Computed values

ZrN (Fm-3m, No. 225) ((110)[1-10] shear with a fixed superimposed hydrostatic pressure of 4 GPa, other stresses relaxed to their hydrostatic values, stress and strain in excess of the hydrostatic preload) was studied in r2SCAN (remark: not checked against measurements; approximate; only a few wavevectors were tested), where its Cauchy stress at the first lattice instability (soft-phonon type) equals 24.4 GPa and its engineering shear strain γ at first instability equals 12.0 %.
Within r2SCAN, TiO2 (P42/mnm, No. 136) (rutile-type structure, shear on (110) along [001], other stresses relaxed) (remark: not checked against measurements; approximate; only a few wavevectors were tested) is found to have a Cauchy stress at the first lattice instability (soft-phonon type) of 3.10 GPa and an engineering shear strain γ at first instability of 2.4 %.
HfB2 (P6/mmm, No. 191) (AlB2-type crystal, [2-1-10] tensile test, cell otherwise free to relax) was studied in r2SCAN (remark: not checked against measurements; approximate; only a few wavevectors were tested), where its critical true stress σc (elastic instability occurs first) equals 45.5 GPa and its relative elongation ΔL/L0 at the first loss of stability equals 10.9 %.
Within r2SCAN, TiB2 (P6/mmm, No. 191) (AlB2-type crystal, [0001] tensile test, cell otherwise free to relax) (remark: not checked against measurements; approximate; only a few wavevectors were tested) is found to have a Cauchy stress at the first lattice instability (soft-phonon type) of 60.9 GPa and a relative elongation ΔL/L0 at the first loss of stability of 25.3 %.
Within r2SCAN, ScN (Fm-3m, No. 225) (tensile loading in the [111] direction, uniaxial stress state) (remark: not checked against measurements; approximate; only a few wavevectors were tested) is found to have a Cauchy stress at the first lattice instability (soft-phonon type) of 32.6 GPa and a relative elongation ΔL/L0 at the first loss of stability of 7.9 %.
Within r2SCAN, RuO2 (P42/mnm, No. 136) (rutile type, tensile loading in the [100] direction, transverse and shear stresses relaxed) (remark: not checked against measurements; run without spin, though a magnetic state lies lower at the highest stress; approximate; only a few wavevectors were tested) is found to have a Cauchy stress at the first lattice instability (soft-phonon type) of 27.8 GPa and a relative elongation ΔL/L0 at the first loss of stability of 15.4 %.
Within PBEsol, Ni (Fm-3m, No. 225) (tensile loading in the [100] direction, uniaxial stress state) (remark: not checked against measurements; approximate; only a few wavevectors were tested) is found to have a critical true stress σc (elastic instability occurs first) of 26.9 GPa and a relative elongation ΔL/L0 at the first loss of stability of 14.8 %.
Within PBEsol, Co (P63/mmc, No. 194) (triaxial tension, σ1 = σ2 = σ3) (remark: not checked against measurements; approximate; only a few wavevectors were tested) is found to have a Cauchy stress at the first lattice instability (soft-phonon type) of 28.6 GPa and a mean linear strain ε_eng at first instability of 6.3 %.